1. the reaction CH3C(C)O* → CH2C(C)O* + H* on Ru(10-15): harmonic transition-state theory on r2SCAN+rVV10//rev-vdW-DF2 (remark: the same calculation in rev-vdW-DF2 missed its lab check on barriers) log10 of the forward rate constant in s⁻¹ (200 °C) 10.2, log10 of the forward rate constant in s⁻¹ (300 °C) 10.6, log10 of the forward rate constant in s⁻¹ (400 °C) 10.8, log10 of the backward rate constant in s⁻¹ (300 °C, per site at unit coverages) 6.4
2. gas-phase diatomic PdH dissociating to Pd + H: CCSD(T)//ωB97X-D3(BJ) (remark: not checked against measurements) bond dissociation energy at 0 K 2.34 eV
3. gaseous AlCl3(py), name: trichloro(pyridine)aluminium: ωB97X-D3(BJ) zero-point energy 2.654 eV
4. the Σ29 (520)[001] symmetric tilt grain boundary in fcc Rh: DFT-r2SCAN shortest Rh-Rh distance 2.33 Å